Relaxed structures from a DFT study of an adlayer of CN on Ir(100)

They can include metastable forms and reference structures, such as a clean host or a free molecule. Learned potentials proposed many of the starting structures, and made any amorphous part.

A slab (C8Ir80N8), relaxed in rev-vdW-DF2 with the first 48 atoms held:
96
Lattice="10.9144 0 0 0 10.9144 0 0 0 25" pbc="T T F"
Ir 0 0 6
Ir 2.729 0 6
Ir 5.457 0 6
Ir 8.186 0 6
Ir 0 2.729 6
Ir 2.729 2.729 6
Ir 5.457 2.729 6
Ir 8.186 2.729 6
Ir 0 5.457 6
Ir 2.729 5.457 6
Ir 5.457 5.457 6
Ir 8.186 5.457 6
Ir 0 8.186 6
Ir 2.729 8.186 6
Ir 5.457 8.186 6
Ir 8.186 8.186 6
Ir 1.364 1.364 7.929
Ir 4.093 1.364 7.929
Ir 6.822 1.364 7.929
Ir 9.55 1.364 7.929
Ir 1.364 4.093 7.929
Ir 4.093 4.093 7.929
Ir 6.822 4.093 7.929
Ir 9.55 4.093 7.929
Ir 1.364 6.822 7.929
Ir 4.093 6.822 7.929
Ir 6.822 6.822 7.929
Ir 9.55 6.822 7.929
Ir 1.364 9.55 7.929
Ir 4.093 9.55 7.929
Ir 6.822 9.55 7.929
Ir 9.55 9.55 7.929
Ir 0 0 9.859
Ir 2.729 0 9.859
Ir 5.457 0 9.859
Ir 8.186 0 9.859
Ir 0 2.729 9.859
Ir 2.729 2.729 9.859
Ir 5.457 2.729 9.859
Ir 8.186 2.729 9.859
Ir 0 5.457 9.859
Ir 2.729 5.457 9.859
Ir 5.457 5.457 9.859
Ir 8.186 5.457 9.859
Ir 0 8.186 9.859
Ir 2.729 8.186 9.859
Ir 5.457 8.186 9.859
Ir 8.186 8.186 9.859
Ir 1.363 1.369 11.805
Ir 4.091 1.358 11.773
Ir 6.82 1.369 11.805
Ir 9.548 1.358 11.773
Ir 1.363 4.086 11.773
Ir 4.091 4.098 11.805
Ir 6.82 4.086 11.773
Ir 9.548 4.098 11.805
Ir 1.363 6.826 11.805
Ir 4.091 6.815 11.773
Ir 6.82 6.826 11.805
Ir 9.548 6.815 11.773
Ir 1.363 9.543 11.773
Ir 6.82 9.543 11.773
Ir 4.091 9.555 11.805
Ir 9.548 9.555 11.805
Ir 0.028 2.679 13.763
Ir 2.697 2.679 13.763
Ir 5.485 2.679 13.764
Ir 8.155 2.679 13.763
Ir 2.756 5.408 13.764
Ir 5.426 5.408 13.763
Ir 8.213 5.408 13.764
Ir 10.884 5.407 13.764
Ir 0.027 8.137 13.763
Ir 2.697 8.136 13.763
Ir 5.485 8.137 13.764
Ir 8.155 8.136 13.764
Ir 2.756 10.865 13.764
Ir 5.426 10.865 13.764
Ir 8.213 10.865 13.764
Ir 10.883 10.865 13.763
C 1.364 1.653 14.863
C 6.821 1.653 14.863
C 4.093 4.381 14.863
C 9.55 4.382 14.863
C 1.364 7.11 14.862
C 6.821 7.111 14.863
C 4.093 9.839 14.863
C 9.55 9.839 14.862
N 1.363 0.457 15.32
N 6.821 0.457 15.32
N 4.092 3.185 15.319
N 9.549 3.185 15.319
N 1.363 5.914 15.32
N 6.821 5.914 15.32
N 4.092 8.643 15.32
N 9.549 8.642 15.32

A slab (C8Ir80N8), relaxed in rev-vdW-DF2 with the first 48 atoms held:
96
Lattice="10.9144 0 0 0 10.9144 0 0 0 25" pbc="T T F"
Ir 0 0 6
Ir 2.729 0 6
Ir 5.457 0 6
Ir 8.186 0 6
Ir 0 2.729 6
Ir 2.729 2.729 6
Ir 5.457 2.729 6
Ir 8.186 2.729 6
Ir 0 5.457 6
Ir 2.729 5.457 6
Ir 5.457 5.457 6
Ir 8.186 5.457 6
Ir 0 8.186 6
Ir 2.729 8.186 6
Ir 5.457 8.186 6
Ir 8.186 8.186 6
Ir 1.364 1.364 7.929
Ir 4.093 1.364 7.929
Ir 6.822 1.364 7.929
Ir 9.55 1.364 7.929
Ir 1.364 4.093 7.929
Ir 4.093 4.093 7.929
Ir 6.822 4.093 7.929
Ir 9.55 4.093 7.929
Ir 1.364 6.822 7.929
Ir 4.093 6.822 7.929
Ir 6.822 6.822 7.929
Ir 9.55 6.822 7.929
Ir 1.364 9.55 7.929
Ir 4.093 9.55 7.929
Ir 6.822 9.55 7.929
Ir 9.55 9.55 7.929
Ir 0 0 9.859
Ir 2.729 0 9.859
Ir 5.457 0 9.859
Ir 8.186 0 9.859
Ir 0 2.729 9.859
Ir 2.729 2.729 9.859
Ir 5.457 2.729 9.859
Ir 8.186 2.729 9.859
Ir 0 5.457 9.859
Ir 2.729 5.457 9.859
Ir 5.457 5.457 9.859
Ir 8.186 5.457 9.859
Ir 0 8.186 9.859
Ir 2.729 8.186 9.859
Ir 5.457 8.186 9.859
Ir 8.186 8.186 9.859
Ir 1.361 1.36 11.773
Ir 4.09 1.371 11.802
Ir 6.818 1.361 11.773
Ir 9.547 1.371 11.802
Ir 1.367 4.087 11.802
Ir 4.096 4.097 11.773
Ir 6.824 4.087 11.802
Ir 9.553 4.096 11.773
Ir 1.367 6.818 11.773
Ir 4.096 6.828 11.802
Ir 6.825 6.818 11.773
Ir 9.553 6.828 11.802
Ir 1.362 9.544 11.802
Ir 6.819 9.544 11.802
Ir 4.09 9.554 11.773
Ir 9.547 9.554 11.773
Ir 2.729 2.729 13.739
Ir 8.186 2.729 13.739
Ir 0 8.184 13.739
Ir 5.457 8.185 13.739
Ir 5.431 0.047 13.755
Ir 10.888 0.047 13.755
Ir 0 2.729 13.814
Ir 5.457 2.729 13.814
Ir 0.027 5.41 13.755
Ir 5.484 5.41 13.755
Ir 2.756 5.504 13.755
Ir 8.213 5.504 13.756
Ir 2.728 8.185 13.814
Ir 8.186 8.185 13.814
Ir 2.702 10.867 13.756
Ir 8.159 10.867 13.755
C 4.436 1.383 14.879
C 9.893 1.383 14.878
C 1.021 4.074 14.879
C 6.478 4.074 14.879
C 3.75 6.841 14.878
C 9.206 6.84 14.879
C 1.707 9.532 14.878
C 7.165 9.531 14.879
N 3.223 1.338 15.29
N 8.68 1.338 15.29
N 2.234 4.12 15.291
N 7.691 4.12 15.291
N 4.963 6.795 15.29
N 10.419 6.795 15.291
N 0.494 9.576 15.29
N 5.952 9.576 15.29

A slab (C8Ir80N8), relaxed in rev-vdW-DF2 with the first 48 atoms held:
96
Lattice="10.9144 0 0 0 10.9144 0 0 0 25" pbc="T T F"
Ir 0 0 6
Ir 2.729 0 6
Ir 5.457 0 6
Ir 8.186 0 6
Ir 0 2.729 6
Ir 2.729 2.729 6
Ir 5.457 2.729 6
Ir 8.186 2.729 6
Ir 0 5.457 6
Ir 2.729 5.457 6
Ir 5.457 5.457 6
Ir 8.186 5.457 6
Ir 0 8.186 6
Ir 2.729 8.186 6
Ir 5.457 8.186 6
Ir 8.186 8.186 6
Ir 1.364 1.364 7.929
Ir 4.093 1.364 7.929
Ir 6.822 1.364 7.929
Ir 9.55 1.364 7.929
Ir 1.364 4.093 7.929
Ir 4.093 4.093 7.929
Ir 6.822 4.093 7.929
Ir 9.55 4.093 7.929
Ir 1.364 6.822 7.929
Ir 4.093 6.822 7.929
Ir 6.822 6.822 7.929
Ir 9.55 6.822 7.929
Ir 1.364 9.55 7.929
Ir 4.093 9.55 7.929
Ir 6.822 9.55 7.929
Ir 9.55 9.55 7.929
Ir 0 0 9.859
Ir 2.729 0 9.859
Ir 5.457 0 9.859
Ir 8.186 0 9.859
Ir 0 2.729 9.859
Ir 2.729 2.729 9.859
Ir 5.457 2.729 9.859
Ir 8.186 2.729 9.859
Ir 0 5.457 9.859
Ir 2.729 5.457 9.859
Ir 5.457 5.457 9.859
Ir 8.186 5.457 9.859
Ir 0 8.186 9.859
Ir 2.729 8.186 9.859
Ir 5.457 8.186 9.859
Ir 8.186 8.186 9.859
Ir 4.094 1.349 11.772
Ir 9.549 1.349 11.772
Ir 1.364 1.376 11.798
Ir 6.821 1.382 11.809
Ir 1.364 4.096 11.777
Ir 4.094 4.081 11.801
Ir 6.822 4.103 11.772
Ir 9.549 4.081 11.801
Ir 1.364 6.834 11.798
Ir 4.094 6.806 11.772
Ir 6.822 6.839 11.809
Ir 9.549 6.806 11.772
Ir 4.094 9.538 11.801
Ir 9.549 9.538 11.801
Ir 1.364 9.554 11.776
Ir 6.821 9.56 11.772
Ir 5.44 2.712 13.744
Ir 8.203 2.712 13.745
Ir 5.441 8.169 13.745
Ir 8.201 8.169 13.745
Ir 0.035 2.688 13.762
Ir 2.693 2.688 13.761
Ir 2.772 5.418 13.753
Ir 5.465 5.446 13.805
Ir 8.177 5.446 13.805
Ir 10.871 5.418 13.754
Ir 0.035 8.145 13.761
Ir 2.693 8.145 13.762
Ir 2.771 10.875 13.754
Ir 5.465 10.903 13.806
Ir 8.177 10.903 13.805
Ir 10.872 10.875 13.754
C 6.822 0.966 14.901
C 1.364 1.656 14.857
C 4.114 4.43 14.877
C 9.529 4.432 14.878
C 6.821 6.422 14.9
C 1.365 7.113 14.858
C 4.113 9.89 14.878
C 9.53 9.889 14.877
N 1.364 0.459 15.308
N 6.822 2.196 15.269
N 4.067 3.22 15.301
N 9.575 3.221 15.3
N 1.364 5.915 15.307
N 6.821 7.652 15.271
N 4.068 8.679 15.298
N 9.575 8.678 15.299

A slab (C8Ir80N8), relaxed in rev-vdW-DF2 with the first 48 atoms held:
96
Lattice="10.9144 0 0 0 10.9144 0 0 0 25" pbc="T T F"
Ir 0 0 6
Ir 2.729 0 6
Ir 5.457 0 6
Ir 8.186 0 6
Ir 0 2.729 6
Ir 2.729 2.729 6
Ir 5.457 2.729 6
Ir 8.186 2.729 6
Ir 0 5.457 6
Ir 2.729 5.457 6
Ir 5.457 5.457 6
Ir 8.186 5.457 6
Ir 0 8.186 6
Ir 2.729 8.186 6
Ir 5.457 8.186 6
Ir 8.186 8.186 6
Ir 1.364 1.364 7.929
Ir 4.093 1.364 7.929
Ir 6.822 1.364 7.929
Ir 9.55 1.364 7.929
Ir 1.364 4.093 7.929
Ir 4.093 4.093 7.929
Ir 6.822 4.093 7.929
Ir 9.55 4.093 7.929
Ir 1.364 6.822 7.929
Ir 4.093 6.822 7.929
Ir 6.822 6.822 7.929
Ir 9.55 6.822 7.929
Ir 1.364 9.55 7.929
Ir 4.093 9.55 7.929
Ir 6.822 9.55 7.929
Ir 9.55 9.55 7.929
Ir 0 0 9.859
Ir 2.729 0 9.859
Ir 5.457 0 9.859
Ir 8.186 0 9.859
Ir 0 2.729 9.859
Ir 2.729 2.729 9.859
Ir 5.457 2.729 9.859
Ir 8.186 2.729 9.859
Ir 0 5.457 9.859
Ir 2.729 5.457 9.859
Ir 5.457 5.457 9.859
Ir 8.186 5.457 9.859
Ir 0 8.186 9.859
Ir 2.729 8.186 9.859
Ir 5.457 8.186 9.859
Ir 8.186 8.186 9.859
Ir 1.375 1.363 11.783
Ir 4.093 1.365 11.778
Ir 6.81 1.365 11.784
Ir 9.55 1.366 11.769
Ir 1.367 4.083 11.775
Ir 4.084 4.096 11.784
Ir 6.823 4.086 11.77
Ir 9.566 4.092 11.787
Ir 1.349 6.823 11.822
Ir 4.092 6.811 11.768
Ir 6.832 6.828 11.825
Ir 9.548 6.814 11.774
Ir 1.364 9.548 11.771
Ir 4.109 9.55 11.821
Ir 6.822 9.553 11.774
Ir 9.536 9.556 11.821
Ir 10.909 5.431 13.745
Ir 5.44 8.163 13.748
Ir 2.683 2.691 13.758
Ir 5.5 2.693 13.751
Ir 8.191 2.72 13.788
Ir 10.903 2.711 13.799
Ir 2.782 5.409 13.758
Ir 5.454 5.424 13.804
Ir 8.143 5.451 13.757
Ir 2.696 8.144 13.76
Ir 0.039 8.156 13.771
Ir 8.202 8.171 13.752
Ir 2.751 10.883 13.761
Ir 5.431 10.893 13.771
Ir 8.213 10.9 13.765
Ir 10.89 10.886 13.754
C 1.338 1.694 14.873
C 6.847 1.697 14.873
C 9.546 3.702 14.892
C 4.114 4.392 14.871
C 6.796 6.429 14.884
C 1.369 7.124 14.863
C 4.09 9.882 14.868
C 9.549 9.879 14.867
N 1.362 0.487 15.309
N 6.824 0.494 15.317
N 4.091 3.185 15.303
N 9.526 4.923 15.288
N 1.39 5.922 15.299
N 6.822 7.648 15.277
N 4.068 8.678 15.305
N 9.575 8.679 15.312

A slab (C9Ir80N9), relaxed in rev-vdW-DF2 with the first 48 atoms held:
98
Lattice="10.9144 0 0 0 10.9144 0 0 0 25" pbc="T T F"
Ir 0 0 6
Ir 2.729 0 6
Ir 5.457 0 6
Ir 8.186 0 6
Ir 0 2.729 6
Ir 2.729 2.729 6
Ir 5.457 2.729 6
Ir 8.186 2.729 6
Ir 0 5.457 6
Ir 2.729 5.457 6
Ir 5.457 5.457 6
Ir 8.186 5.457 6
Ir 0 8.186 6
Ir 2.729 8.186 6
Ir 5.457 8.186 6
Ir 8.186 8.186 6
Ir 1.364 1.364 7.929
Ir 4.093 1.364 7.929
Ir 6.822 1.364 7.929
Ir 9.55 1.364 7.929
Ir 1.364 4.093 7.929
Ir 4.093 4.093 7.929
Ir 6.822 4.093 7.929
Ir 9.55 4.093 7.929
Ir 1.364 6.822 7.929
Ir 4.093 6.822 7.929
Ir 6.822 6.822 7.929
Ir 9.55 6.822 7.929
Ir 1.364 9.55 7.929
Ir 4.093 9.55 7.929
Ir 6.822 9.55 7.929
Ir 9.55 9.55 7.929
Ir 0 0 9.859
Ir 2.729 0 9.859
Ir 5.457 0 9.859
Ir 8.186 0 9.859
Ir 0 2.729 9.859
Ir 2.729 2.729 9.859
Ir 5.457 2.729 9.859
Ir 8.186 2.729 9.859
Ir 0 5.457 9.859
Ir 2.729 5.457 9.859
Ir 5.457 5.457 9.859
Ir 8.186 5.457 9.859
Ir 0 8.186 9.859
Ir 2.729 8.186 9.859
Ir 5.457 8.186 9.859
Ir 8.186 8.186 9.859
Ir 1.387 1.364 11.795
Ir 4.094 1.353 11.774
Ir 6.798 1.366 11.794
Ir 9.55 1.355 11.782
Ir 1.362 4.096 11.767
Ir 4.093 4.094 11.84
Ir 6.823 4.093 11.766
Ir 9.55 4.098 11.837
Ir 1.345 6.813 11.784
Ir 4.091 6.835 11.767
Ir 6.84 6.814 11.784
Ir 9.549 6.841 11.789
Ir 1.348 9.546 11.789
Ir 4.092 9.549 11.757
Ir 6.837 9.548 11.788
Ir 9.551 9.554 11.784
Ir 2.705 0.002 13.749
Ir 5.487 0.001 13.75
Ir 2.706 2.728 13.742
Ir 5.48 2.726 13.744
Ir 0.024 5.462 13.742
Ir 8.163 5.465 13.744
Ir 8.214 2.748 13.758
Ir 10.886 2.748 13.758
Ir 2.76 5.46 13.761
Ir 5.427 5.458 13.757
Ir 0.003 8.215 13.795
Ir 2.73 8.204 13.773
Ir 5.441 8.2 13.779
Ir 8.145 8.21 13.755
Ir 0.009 10.905 13.759
Ir 8.195 10.899 13.783
C 1.362 1.008 14.841
C 6.829 1.001 14.843
C 9.549 3.72 14.877
C 4.093 4.449 14.868
C 1.379 7.207 14.854
C 6.796 7.201 14.854
C 4.09 9.177 14.886
N 1.339 2.208 15.291
N 6.845 2.203 15.29
N 4.093 3.239 15.274
N 9.551 4.936 15.26
N 1.385 5.998 15.288
N 6.804 5.993 15.29
N 4.092 10.398 15.285
C 9.499 0.156 15.371
C 9.647 8.118 15.372
N 9.658 0.358 16.528
N 9.306 8.007 16.5

A slab (C9Ir80N9), relaxed in rev-vdW-DF2 with the first 48 atoms held:
98
Lattice="10.9144 0 0 0 10.9144 0 0 0 25" pbc="T T F"
Ir 0 0 6
Ir 2.729 0 6
Ir 5.457 0 6
Ir 8.186 0 6
Ir 0 2.729 6
Ir 2.729 2.729 6
Ir 5.457 2.729 6
Ir 8.186 2.729 6
Ir 0 5.457 6
Ir 2.729 5.457 6
Ir 5.457 5.457 6
Ir 8.186 5.457 6
Ir 0 8.186 6
Ir 2.729 8.186 6
Ir 5.457 8.186 6
Ir 8.186 8.186 6
Ir 1.364 1.364 7.929
Ir 4.093 1.364 7.929
Ir 6.822 1.364 7.929
Ir 9.55 1.364 7.929
Ir 1.364 4.093 7.929
Ir 4.093 4.093 7.929
Ir 6.822 4.093 7.929
Ir 9.55 4.093 7.929
Ir 1.364 6.822 7.929
Ir 4.093 6.822 7.929
Ir 6.822 6.822 7.929
Ir 9.55 6.822 7.929
Ir 1.364 9.55 7.929
Ir 4.093 9.55 7.929
Ir 6.822 9.55 7.929
Ir 9.55 9.55 7.929
Ir 0 0 9.859
Ir 2.729 0 9.859
Ir 5.457 0 9.859
Ir 8.186 0 9.859
Ir 0 2.729 9.859
Ir 2.729 2.729 9.859
Ir 5.457 2.729 9.859
Ir 8.186 2.729 9.859
Ir 0 5.457 9.859
Ir 2.729 5.457 9.859
Ir 5.457 5.457 9.859
Ir 8.186 5.457 9.859
Ir 0 8.186 9.859
Ir 2.729 8.186 9.859
Ir 5.457 8.186 9.859
Ir 8.186 8.186 9.859
Ir 9.552 1.349 11.788
Ir 1.38 1.359 11.802
Ir 4.1 1.363 11.767
Ir 6.825 1.373 11.774
Ir 1.342 4.095 11.768
Ir 4.081 4.093 11.842
Ir 6.824 4.091 11.771
Ir 9.546 4.093 11.757
Ir 1.381 6.827 11.803
Ir 4.098 6.823 11.768
Ir 6.827 6.813 11.775
Ir 9.553 6.837 11.789
Ir 9.543 9.55 11.783
Ir 1.341 9.551 11.787
Ir 4.087 9.55 11.837
Ir 6.828 9.55 11.782
Ir 2.719 0.004 13.746
Ir 2.709 2.72 13.742
Ir 8.165 2.697 13.742
Ir 2.707 5.465 13.744
Ir 8.163 5.482 13.742
Ir 2.721 8.181 13.745
Ir 10.879 0.035 13.756
Ir 10.88 2.746 13.787
Ir 5.446 2.752 13.764
Ir 5.444 5.433 13.761
Ir 10.877 5.452 13.783
Ir 5.44 8.204 13.757
Ir 8.187 8.172 13.758
Ir 10.875 8.185 13.79
Ir 5.44 10.896 13.756
Ir 8.191 10.908 13.785
C 7.16 1.357 14.839
C 7.155 6.824 14.838
C 0.955 1.387 14.859
C 4.448 4.092 14.871
C 9.896 4.095 14.885
C 0.95 6.807 14.859
C 4.483 9.551 14.88
N 2.17 1.358 15.272
N 5.965 1.364 15.304
N 3.236 4.092 15.277
N 8.673 4.093 15.283
N 2.166 6.825 15.27
N 5.961 6.823 15.304
N 3.267 9.55 15.266
C 0.067 9.462 15.372
C 8.03 9.607 15.371
N 7.835 9.43 16.527
N 0.19 9.76 16.512

A slab (C9Ir80N9), relaxed in rev-vdW-DF2 with the first 48 atoms held:
98
Lattice="10.9144 0 0 0 10.9144 0 0 0 25" pbc="T T F"
Ir 0 0 6
Ir 2.729 0 6
Ir 5.457 0 6
Ir 8.186 0 6
Ir 0 2.729 6
Ir 2.729 2.729 6
Ir 5.457 2.729 6
Ir 8.186 2.729 6
Ir 0 5.457 6
Ir 2.729 5.457 6
Ir 5.457 5.457 6
Ir 8.186 5.457 6
Ir 0 8.186 6
Ir 2.729 8.186 6
Ir 5.457 8.186 6
Ir 8.186 8.186 6
Ir 1.364 1.364 7.929
Ir 4.093 1.364 7.929
Ir 6.822 1.364 7.929
Ir 9.55 1.364 7.929
Ir 1.364 4.093 7.929
Ir 4.093 4.093 7.929
Ir 6.822 4.093 7.929
Ir 9.55 4.093 7.929
Ir 1.364 6.822 7.929
Ir 4.093 6.822 7.929
Ir 6.822 6.822 7.929
Ir 9.55 6.822 7.929
Ir 1.364 9.55 7.929
Ir 4.093 9.55 7.929
Ir 6.822 9.55 7.929
Ir 9.55 9.55 7.929
Ir 0 0 9.859
Ir 2.729 0 9.859
Ir 5.457 0 9.859
Ir 8.186 0 9.859
Ir 0 2.729 9.859
Ir 2.729 2.729 9.859
Ir 5.457 2.729 9.859
Ir 8.186 2.729 9.859
Ir 0 5.457 9.859
Ir 2.729 5.457 9.859
Ir 5.457 5.457 9.859
Ir 8.186 5.457 9.859
Ir 0 8.186 9.859
Ir 2.729 8.186 9.859
Ir 5.457 8.186 9.859
Ir 8.186 8.186 9.859
Ir 1.388 1.366 11.795
Ir 4.093 1.354 11.774
Ir 6.798 1.366 11.795
Ir 9.55 1.355 11.782
Ir 1.363 4.095 11.767
Ir 4.093 4.095 11.841
Ir 6.823 4.095 11.767
Ir 9.55 4.099 11.838
Ir 1.346 6.813 11.784
Ir 4.093 6.835 11.768
Ir 6.84 6.813 11.784
Ir 9.55 6.842 11.789
Ir 1.349 9.548 11.788
Ir 6.837 9.548 11.788
Ir 4.093 9.55 11.757
Ir 9.55 9.556 11.782
Ir 2.701 0.002 13.749
Ir 5.484 0.003 13.75
Ir 2.707 2.728 13.744
Ir 5.479 2.729 13.743
Ir 0.026 5.462 13.742
Ir 8.16 5.462 13.742
Ir 8.214 2.748 13.759
Ir 10.887 2.748 13.758
Ir 2.759 5.461 13.761
Ir 5.427 5.461 13.761
Ir 0.017 8.212 13.769
Ir 2.736 8.203 13.776
Ir 5.451 8.203 13.775
Ir 8.172 8.212 13.772
Ir 8.185 10.902 13.769
Ir 10.912 10.901 13.773
C 1.358 1.002 14.843
C 6.828 1.003 14.843
C 9.55 3.72 14.878
C 4.093 4.45 14.869
C 1.376 7.21 14.855
C 6.81 7.21 14.855
C 4.093 9.174 14.886
N 1.341 2.204 15.29
N 6.845 2.204 15.29
N 4.093 3.241 15.275
N 9.55 4.936 15.257
N 1.382 6.001 15.289
N 6.803 6.001 15.289
N 4.093 10.396 15.282
C 9.559 0.156 15.368
C 9.541 8.107 15.363
N 9.531 0.358 16.536
N 9.568 7.984 16.542

A slab (C9Ir80N9), relaxed in rev-vdW-DF2 with the first 48 atoms held:
98
Lattice="10.9144 0 0 0 10.9144 0 0 0 25" pbc="T T F"
Ir 0 0 6
Ir 2.729 0 6
Ir 5.457 0 6
Ir 8.186 0 6
Ir 0 2.729 6
Ir 2.729 2.729 6
Ir 5.457 2.729 6
Ir 8.186 2.729 6
Ir 0 5.457 6
Ir 2.729 5.457 6
Ir 5.457 5.457 6
Ir 8.186 5.457 6
Ir 0 8.186 6
Ir 2.729 8.186 6
Ir 5.457 8.186 6
Ir 8.186 8.186 6
Ir 1.364 1.364 7.929
Ir 4.093 1.364 7.929
Ir 6.822 1.364 7.929
Ir 9.55 1.364 7.929
Ir 1.364 4.093 7.929
Ir 4.093 4.093 7.929
Ir 6.822 4.093 7.929
Ir 9.55 4.093 7.929
Ir 1.364 6.822 7.929
Ir 4.093 6.822 7.929
Ir 6.822 6.822 7.929
Ir 9.55 6.822 7.929
Ir 1.364 9.55 7.929
Ir 4.093 9.55 7.929
Ir 6.822 9.55 7.929
Ir 9.55 9.55 7.929
Ir 0 0 9.859
Ir 2.729 0 9.859
Ir 5.457 0 9.859
Ir 8.186 0 9.859
Ir 0 2.729 9.859
Ir 2.729 2.729 9.859
Ir 5.457 2.729 9.859
Ir 8.186 2.729 9.859
Ir 0 5.457 9.859
Ir 2.729 5.457 9.859
Ir 5.457 5.457 9.859
Ir 8.186 5.457 9.859
Ir 0 8.186 9.859
Ir 2.729 8.186 9.859
Ir 5.457 8.186 9.859
Ir 8.186 8.186 9.859
Ir 1.39 1.362 11.782
Ir 4.089 1.36 11.786
Ir 6.79 1.364 11.787
Ir 9.55 1.361 11.755
Ir 1.366 4.11 11.804
Ir 4.093 4.074 11.781
Ir 6.827 4.1 11.822
Ir 9.55 4.062 11.777
Ir 1.362 6.83 11.77
Ir 4.093 6.816 11.833
Ir 6.819 6.828 11.768
Ir 9.548 6.814 11.837
Ir 1.363 9.546 11.76
Ir 4.092 9.557 11.78
Ir 6.829 9.559 11.778
Ir 9.552 9.568 11.776
Ir 0.002 5.436 13.745
Ir 2.725 5.45 13.743
Ir 8.184 5.444 13.75
Ir 5.452 5.455 13.742
Ir 8.174 10.879 13.748
Ir 2.718 0.006 13.774
Ir 5.458 0.004 13.767
Ir 2.699 2.694 13.759
Ir 5.44 2.689 13.792
Ir 8.172 2.733 13.759
Ir 10.894 2.705 13.777
Ir 2.742 8.175 13.754
Ir 5.433 8.17 13.752
Ir 8.214 8.18 13.758
Ir 10.887 8.188 13.759
Ir 10.911 10.91 13.767
C 6.795 3.7 14.847
C 1.357 9.907 14.85
C 6.799 9.887 14.837
C 9.941 1.34 14.891
C 1.347 3.685 14.859
C 4.084 7.217 14.878
C 9.554 7.172 14.865
N 8.72 1.346 15.276
N 1.373 4.9 15.266
N 6.808 4.91 15.269
N 4.088 6.002 15.268
N 9.552 5.966 15.288
N 1.365 8.704 15.296
N 6.814 8.69 15.296
C 4.141 2.796 15.379
C 4.058 10.757 15.368
N 3.93 2.924 16.537
N 4.134 10.555 16.534

A slab (C10Ir80N10), relaxed in rev-vdW-DF2 with the first 48 atoms held:
100
Lattice="10.9144 0 0 0 10.9144 0 0 0 25" pbc="T T F"
Ir 0 0 6
Ir 2.729 0 6
Ir 5.457 0 6
Ir 8.186 0 6
Ir 0 2.729 6
Ir 2.729 2.729 6
Ir 5.457 2.729 6
Ir 8.186 2.729 6
Ir 0 5.457 6
Ir 2.729 5.457 6
Ir 5.457 5.457 6
Ir 8.186 5.457 6
Ir 0 8.186 6
Ir 2.729 8.186 6
Ir 5.457 8.186 6
Ir 8.186 8.186 6
Ir 1.364 1.364 7.929
Ir 4.093 1.364 7.929
Ir 6.822 1.364 7.929
Ir 9.55 1.364 7.929
Ir 1.364 4.093 7.929
Ir 4.093 4.093 7.929
Ir 6.822 4.093 7.929
Ir 9.55 4.093 7.929
Ir 1.364 6.822 7.929
Ir 4.093 6.822 7.929
Ir 6.822 6.822 7.929
Ir 9.55 6.822 7.929
Ir 1.364 9.55 7.929
Ir 4.093 9.55 7.929
Ir 6.822 9.55 7.929
Ir 9.55 9.55 7.929
Ir 0 0 9.859
Ir 2.729 0 9.859
Ir 5.457 0 9.859
Ir 8.186 0 9.859
Ir 0 2.729 9.859
Ir 2.729 2.729 9.859
Ir 5.457 2.729 9.859
Ir 8.186 2.729 9.859
Ir 0 5.457 9.859
Ir 2.729 5.457 9.859
Ir 5.457 5.457 9.859
Ir 8.186 5.457 9.859
Ir 0 8.186 9.859
Ir 2.729 8.186 9.859
Ir 5.457 8.186 9.859
Ir 8.186 8.186 9.859
Ir 1.35 1.364 11.766
Ir 4.082 1.364 11.795
Ir 6.837 1.364 11.818
Ir 9.525 1.365 11.792
Ir 1.377 4.099 11.818
Ir 4.115 4.092 11.78
Ir 6.833 4.096 11.776
Ir 9.549 4.09 11.788
Ir 1.348 6.821 11.765
Ir 4.084 6.821 11.8
Ir 6.836 6.821 11.811
Ir 9.541 6.821 11.759
Ir 1.377 9.543 11.818
Ir 6.832 9.546 11.776
Ir 4.115 9.551 11.78
Ir 9.549 9.553 11.788
Ir 2.732 0.007 13.733
Ir 10.897 -0.001 13.744
Ir 8.189 0.076 13.685
Ir 2.733 2.722 13.732
Ir 8.188 2.651 13.686
Ir 0.003 5.428 13.741
Ir 2.721 5.462 13.741
Ir 5.488 5.474 13.743
Ir 0.004 8.211 13.742
Ir 2.723 8.18 13.741
Ir 5.489 8.166 13.743
Ir 5.495 2.731 13.771
Ir 10.895 2.716 13.756
Ir 8.164 5.475 13.836
Ir 8.165 8.167 13.837
Ir 5.495 10.913 13.772
C 4.505 1.365 14.823
C 0.958 4.075 14.848
C 4.47 6.82 14.821
C 9.232 6.82 14.845
C 0.96 9.565 14.848
N 3.294 1.365 15.249
N 2.172 4.083 15.248
N 2.174 9.561 15.249
C 8.242 4.147 15.258
N 3.272 6.821 15.273
N 10.438 6.821 15.288
C 8.245 9.496 15.256
C 10.903 1.394 15.355
C 5.379 4.004 15.36
C 5.382 9.645 15.361
N 8.308 3.154 15.931
N 8.309 10.492 15.927
N 0.051 1.288 16.534
N 5.272 4.289 16.506
N 5.279 9.338 16.5
